First-principles data

Task: estimate the r²SCAN result for Mg3Ag2Au4 [C2/c].
Answer: unscreened plasma frequency 5.56 eV, v_F,rms 9.08 ×10⁵ m/s, resistivity–mean free path product (ρλ) 15.4 ×10⁻¹⁶ Ω m², lowest Drude plasma frequency 4.75 eV, highest plasma frequency ω_p in any direction 6.12 eV and ρλ along the most favorable axis 13.0 ×10⁻¹⁶ Ω m²

Task: estimate the r²SCAN+rVV10 result for tetragonal KHCl2 [I4/mcm, no. 140].
Answer: ab-plane effective electron mass 0.44 mₑ and electron mass parallel to the c-axis 0.43 mₑ

Task: estimate the HSE result for monoclinic Zn2NiSeO6 [C2/c, no. 15].
Answer: calculated minimum direct band gap 2.74 eV

Task: estimate the r²SCAN result for eta-carbide-type Mo3Fe3N.
Answer: Mo magnetic moment 0.07 Bohr magnetons and N magnetic moment 0.04 Bohr magnetons

Task: estimate the HSE result for rhombohedral LiTl4I5 [R-3m, no. 166].
Answer: calculated bandgap 2.20 eV

Task: estimate the r²SCAN result for orthorhombic SrNi2Si2 [Cmcm, no. 63].
Answer: stiffness matrix element C44 51.0 GPa, stiffness matrix element C55 18.2 GPa and stiffness matrix element C66 93.5 GPa

Q: What does HSE give for cubic Rb2UZrO6 [Fm-3m, no. 225]?
A: The calculated bandgap is 3.77 eV.

Task: estimate the r²SCAN result for rhombohedral Ni3PtGa3Al [R3, no. 146].
Answer: minimum Ni–Ga interatomic distance 2.40 Å, minimum Ni–Al interatomic distance 2.43 Å and minimum Pt–Al interatomic distance 2.48 Å

Q: What does r²SCAN+rVV10 give for orthorhombic LaSiBi [Cmcm, no. 63]?
A: The imaginary part of the interband dielectric function at 0.5 eV is 51, the imaginary part of the interband dielectric function at 0.75 eV is 34, the imaginary part of the interband dielectric function at 1 eV is 27, the imaginary part of the interband dielectric function at 1.25 eV is 22, the imaginary part of the interband dielectric function at 1.5 eV is 19 and the imaginary part of the interband dielectric function at 2 eV is 16.

Q: What does r²SCAN give for LaNiSi3 [I4mm]?
A: The N(E_F) is 0.21 per eV per atom.

Q: What does r²SCAN give for tetragonal TiTa2Nb [P4/mmm, no. 123]?
A: The Ti-site V_zz is 0.57 ×10²¹ V/m², the Ti-site field-gradient asymmetry parameter is 0.60, the magnitude of C_Q(Ti) is 3.43 MHz, the highest ν_NQR(Ti) is 0.707 MHz, the Ta-site V_zz is -9.27 ×10²¹ V/m² and the Ta-site field-gradient asymmetry parameter is 0.61.

Q: What does r²SCAN give for the 121Sb Mössbauer parameters of tetragonal Ba2PdCu3Sb4 [P-4m2, no. 115]?
A: The mean IS (vs. InSb) is 0.04 mm/s.